{"compound": "tetragonal WMoO₆", "space_group": "P4cc, tetragonal", "system": "biaxial ε∥ = -0.5%, (001) plane", "method": "PBEsol", "remark": "doubtful", "directional harmonic mean hole mass ⟨1/mh*⟩⁻¹ [m0]": 1.822}
{"compound": "triclinic Ag₂PbP₂O₇", "space_group": "P1̄, triclinic", "method": "PBEsol", "remark": "doubtful", "directional harmonic mean hole mass ⟨1/mh*⟩⁻¹ [m0]": 6.155}
{"compound": "tetragonal SrSc₂Si₂", "space_group": "P4mm, tetragonal", "method": "WC", "directional harmonic mean hole mass ⟨1/mh*⟩⁻¹ [m0]": 0.788}
{"compound": "trigonal AlGaN₂", "space_group": "P3m1, trigonal", "system": "-1.5% [11̄00] uniaxial strain, lateral dimensions fixed", "method": "LDA", "directional harmonic mean hole mass ⟨1/mh*⟩⁻¹ [m0]": 0.595, "strain energy [meV atom⁻¹]": 2.882, "σ (uniaxial, tension positive) [GPa]": -5.823}
{"compound": "monoclinic PtP₂SnSe₆", "space_group": "C2, monoclinic", "system": "uniaxial strain ∥ [001]: +1%", "method": "rev-vdW-DF2", "directional harmonic mean hole mass ⟨1/mh*⟩⁻¹ [m0]": 2.154, "strain energy [meV atom⁻¹]": 0.160, "σ (uniaxial, tension positive) [GPa]": 0.238}
{"compound": "orthorhombic Ge₃HfO₈", "space_group": "Immm, orthorhombic", "system": "uniaxial strain ∥ [010]: +0.75%", "method": "PBEsol", "directional harmonic mean hole mass ⟨1/mh*⟩⁻¹ [m0]": 1.519, "strain energy [meV atom⁻¹]": 0.503, "σ (uniaxial, tension positive) [GPa]": 2.473}
{"compound": "tetragonal KAg₂PS₄", "space_group": "I4̄2m, tetragonal", "system": "biaxial ε∥ = +2%, (100) plane", "method": "PBE", "directional harmonic mean hole mass ⟨1/mh*⟩⁻¹ [m0]": 0.723}
{"compound": "edgarbaileyite (Hg₆Si₂O₇)", "method": "PBE+D3(BJ)", "directional harmonic mean hole mass ⟨1/mh*⟩⁻¹ [m0]": 0.760}
{"compound": "cubic MgZnGa₄O₈", "space_group": "F4̄3m, cubic", "method": "mBJ", "remark": "doubtful", "directional harmonic mean hole mass ⟨1/mh*⟩⁻¹ [m0]": 1.520}
{"compound": "monoclinic W₄Se₅Te₃", "space_group": "Pm, monoclinic", "method": "PBE+D3(BJ)", "directional harmonic mean hole mass ⟨1/mh*⟩⁻¹ [m0]": 1.100}
{"compound": "tetragonal YAg₂AlH₈", "space_group": "I4̄, tetragonal", "method": "LDA", "directional harmonic mean hole mass ⟨1/mh*⟩⁻¹ [m0]": 0.786}
{"compound": "rhombohedral InGa₅As₆", "space_group": "R3, rhombohedral", "method": "PBEsol+D3", "remark": "doubtful: the gap is so narrow that the bands may be inverted", "directional harmonic mean hole mass ⟨1/mh*⟩⁻¹ [m0]": 0.058}